Computed values

compound & case & method & remark & result \\
\hline
amorphous Si3N4 with 4.3 NH2 and 4.3 NH per nm² & reaction [CHO2]* + Ru(tmm)(CO)3 → [CHO2]Ru(tmm)(CO)2* + CO (Ru(tmm)(CO)3 = tricarbonyl(trimethylenemethane)ruthenium) at a full inhibitor layer of HCOOH (bound by HCOOH + NH2* → CHO2* + NH3; 4.3 per nm²), less one molecule per cell,, 1.16 nm² cell, gas at 10 Pa & transition-state theory on HSE06-D3(BJ)//r2SCAN+rVV10 & not checked against measurements; its edge-sharing tetrahedra may be unusually reactive; one patch of a glass that a learned potential made; the slab has a lower form; with estimated vibrations & Arrhenius activation energy of the surface reaction starting from the adsorbed state at 250 °C 1.66 eV; log10[k(250 °C)/s⁻¹] for the adsorbed precursor state reacting -2.6; log10 of the rate constant of the reverse reaction in s⁻¹ at 250 °C 6.9; Arrhenius activation energy of the gaseous product's desorption step, 250 °C 0.15 eV; log10 of the desorption rate constant of the gaseous product in s⁻¹ at 250 °C 12.8; base-10 logarithm of the reactive sticking coefficient, 250 °C -14.8 \\
a-SiO$_2$ (4.1 OH/nm²) & reaction O-H* + Ru(C6H6)(chd) → O-Ru(C6H6)(chd·H)* (Ru(C6H6)(chd) = (benzene)(1,3-cyclohexadiene)ruthenium) at a full inhibitor layer of acetic acid (bound by AcOH + OH* → C2H3O2* + H2O; 3.4 per nm²), less one molecule per cell,, 1.45 nm² cell, gas at 10 Pa & transition-state theory on rev-vdW-DF2//r2SCAN+rVV10 & not checked against measurements; a spectator ligand has slipped on or left its metal; an unconfirmed saddle; one patch of a glass that a learned potential made; the slab has a lower form; with estimated vibrations & Arrhenius activation energy of the surface reaction starting from the adsorbed state at 250 °C 1.54 eV; log10[k(250 °C)/s⁻¹] for the adsorbed precursor state reacting -2.3; log10 of the rate constant of the reverse reaction in s⁻¹ at 250 °C 9.8; log10 of forward reaction events per site per second at 250 °C, disregarding the reverse reaction -10.7 \\
TiN(100) (clean surface) & reaction [C4H9S]* + Ru(C6H6)(chd) → [C4H9S]Ru(C6H6)* + chd (Ru(C6H6)(chd) = (benzene)(1,3-cyclohexadiene)ruthenium) at a full inhibitor layer of butanethiol (bound by BuSH → C4H9S* + ½ H2; 5.6 per nm²), less one molecule per cell,, 1.78 nm² cell, gas at 10 Pa & transition-state theory on r2SCAN+rVV10 & not checked against measurements; a higher saddle may lie on the way; from a constrained structure, not a true saddle; the reference layer relaxed to a lower form; with estimated vibrations & Arrhenius activation energy of the surface reaction starting from the adsorbed state at 250 °C 4.01 eV; log10 of the forward prefactor in s⁻¹ at 250 °C, with the adsorbed state as the initial state 13.0; log10[k(250 °C)/s⁻¹] for the adsorbed precursor state reacting -25.6; base-10 logarithm of the reactive sticking coefficient, 250 °C -38.7 \\
amorphous HfO2 with 6.7 OH per nm² & reaction O-H* + SiMe(NMe2)3 → O-SiMe(NMe2)2* + HNMe2 (SiMe(NMe2)3 = tris(dimethylamino)(methyl)silane), 1.19 nm² cell, gas at 10 Pa & transition-state theory on optB88-vdW//r2SCAN+rVV10 & r2SCAN+rVV10 missed its lab check on sticking probabilities; one patch of a glass that a learned potential made & Arrhenius activation energy of the surface reaction starting from the adsorbed state at 250 °C 1.15 eV; log10[k(250 °C)/s⁻¹] for the adsorbed precursor state reacting 0.4; log10 of the rate constant of the reverse reaction in s⁻¹ at 250 °C -4.6; base-10 logarithm of the reactive sticking coefficient, 250 °C -7.4 \\
bare Ru(0001) & reaction C5H7O2* + NH3 → Hacac + NH2* at a full inhibitor layer of acetylacetone (enol) (bound by Hacac → C5H7O2* + ½ H2; 2.5 per nm²), 1.57 nm² cell, gas at 10 Pa & transition-state theory on optB88-vdW//r2SCAN+rVV10 & r2SCAN+rVV10 missed its lab check on layers' densities and losses; a higher saddle may lie on the way & Arrhenius activation energy of the surface reaction starting from the adsorbed state at 250 °C 1.12 eV; log10[k(250 °C)/s⁻¹] for the adsorbed precursor state reacting 2.9; log10 of the rate constant of the reverse reaction in s⁻¹ at 250 °C 6.5; base-10 logarithm of the reactive sticking coefficient, 250 °C -9.4 \\
bare copper(111) & reaction Ru(dmbd)(CO)3 → Ru(dmbd)(CO)2* + CO* (Ru(dmbd)(CO)3 = tricarbonyl(2,3-dimethylbutadiene)ruthenium) at a full inhibitor layer of butanethiol (bound by BuSH → C4H9S* + ½ H2; 6.1 per nm²), 1.48 nm² cell, gas at 10 Pa & transition-state theory on optB88-vdW//r2SCAN+rVV10 & not checked against measurements; a surface atom is drawn up, over an unknown barrier; from a constrained structure, not a true saddle; with estimated vibrations & Arrhenius activation energy of the surface reaction starting from the adsorbed state at 250 °C 4.40 eV; log10[k(250 °C)/s⁻¹] for the adsorbed precursor state reacting -31.3; base-10 logarithm of the reactive sticking coefficient, 250 °C -45.2 \\
a-Al$_2$O$_3$ (7.2 OH/nm²) & reaction Mo(cht)(CO)3 → Mo(cht)(CO)2* + CO (Mo(cht)(CO)3 = tricarbonyl(cycloheptatriene)molybdenum) at a full inhibitor layer of acetylacetone (enol) (bound by Hacac + OH* → C5H7O2* + H2O; 3.6 per nm²), less one molecule per cell,, 1.11 nm² cell, gas at 10 Pa & transition-state theory on rev-vdW-DF2//r2SCAN+rVV10 & not checked against measurements; a lower path may exist; an unconfirmed saddle; one patch of a glass that a learned potential made; the slab has a lower form; with estimated vibrations & Arrhenius activation energy of the surface reaction starting from the adsorbed state at 250 °C 2.99 eV; log10[k(250 °C)/s⁻¹] for the adsorbed precursor state reacting -17.0; log10 of the rate constant of the reverse reaction in s⁻¹ at 250 °C 10.3; base-10 logarithm of the reactive sticking coefficient, 250 °C -30.1 \\
bare tungsten(110) & reaction Hf(NMe2)4 → C8H23HfN4* + H* (by C-H scission; Hf(NMe2)4 = tetrakis(dimethylamido)hafnium) at a full inhibitor layer of bis(dimethylamino)dimethylsilane (bound by SiMe2(NMe2)2 → SiC4H12N* + C2H6N*; 1.3 per nm²), 1.48 nm² cell, gas at 10 Pa & transition-state theory on optB88-vdW//r2SCAN+rVV10 & not checked against measurements; an unconfirmed saddle; the inhibitors move aside, over an unknown barrier; with estimated vibrations & Arrhenius activation energy of the surface reaction starting from the adsorbed state at 250 °C 1.56 eV; log10[k(250 °C)/s⁻¹] for the adsorbed precursor state reacting -6.5; log10 of the rate constant of the reverse reaction in s⁻¹ at 250 °C 8.1; base-10 logarithm of the reactive sticking coefficient, 250 °C -17.8 \\